Crystal & Symmetry & System & Method & Volume [Å³/atom] \\
\hline
Ti3MoSi4 & Pm & -4.5% equibiaxial strain in (001) & SevenNet-l3i5 (machine-learned potential) & 14.3 \\
Zr3Ir2Cu & Cmmm & uniaxial strain ε = -4.5% along [001] & r²SCAN & 17.6 \\